DFT results

Calculations on tetragonal Nb<sub>2</sub>Se<sub>5</sub> [I4/mmm, No. 139] with MACE-MPA-0 (machine-learned potential) yield a cell volume per atom of 40.6 Å³ per atom.